Computed values

C vacancy near the interface of a SiO2 layer on 4H-SiC(1-100), at a depth of 3.7 Å in the 4H-SiC from interface 1, site bound to 4 Si by HISS (remark: one site in one model; the same calculation in HSE06 missed its lab check) -> effective electron correlation energy, U_eff, of the defect in charge state +1 0.36 eV, effective electron correlation energy, U_eff, of the defect in charge state 0 1.12 eV, effective electron correlation energy, U_eff, of the defect in charge state -1 0.04 eV
H interstitial (H_i) near the interface, o-Hf0.5Zr0.5O2(100) on a-Al2O3, 3.5 Å from interface 1 in a-Al2O3, bonded to 1 O for q = +1 and to 2 Al for q = -1 by HSE (remark: one site in one model; its depth differs with its charge; this method missed its lab check) -> effective electron correlation energy, U_eff, of the defect in charge state 0 -3.28 eV
O_i in a-In-Ga-Zn-O (In:Ga:Zn = 10:1:1), where, in charge state 0, a peroxide bond joins an O lying 2.12 Å from In and 2.15 Å from Ga to an O lying 2.17 and 2.18 Å from two In atoms by r²SCAN (remark: a learned potential made the glass; not checked against measurements, and a related check on crystals missed; a single hole may be bound too weakly; one site in one model; includes a lasting rearrangement of the glass; a lower form of another sort isn't counted) -> effective electron correlation energy (U) -0.49 eV
interstitial oxygen near the interface between amorphous HfO2 and the underlying amorphous Al2O3, d = 1.7 Å from interface 1 into a-Al2O3, first shell: 2 Al / 1 Hf (charge +2), 3 Al (charge -2) by TASK (remark: one site in one model; includes a wider rearrangement of the stack; its depth differs with its charge; the same calculation in HSE06 missed its lab check) -> effective electron correlation energy, U_eff, of the defect in charge state -1 -0.58 eV